Compound; Symmetry; Theory; Remark; Computed widest gap near the Fermi level [eV]
Rb2PdF3Cl; Amm2; DD-r2SCANH; doubtful; 6.354